Calculated properties

Calculations on rhombohedral MnPSe3 in R-3 with r²SCAN+rVV10 (remark: in its own antiferromagnetic order) yield a magnetic moment of 0.00 μB/atom.
Calculations on monoclinic FePS3 in C2/m with optB86b-vdW yield a magnetic moment of 0.00 μB/atom.
Calculations on C14 TiCr2 with PBE yield a magnetic moment of 0.00 μB/atom.
Calculations on lacunar spinel AlV4S8 in F-43m with BLYP yield a magnetic moment of 0.38 μB/atom.